Computed values

At the r2SCAN meta-GGA level, As substituting for Si at the Σ3 (111)[1-10] symmetric tilt grain boundary in fluorite NiSi2 (substituting on the most open Si site, one solute atom per 0.88 nm²) (remark: not checked against measurements) shows a segregation energy from a substitutional site in bulk NiSi2 (negative if bound) of -1.09 eV.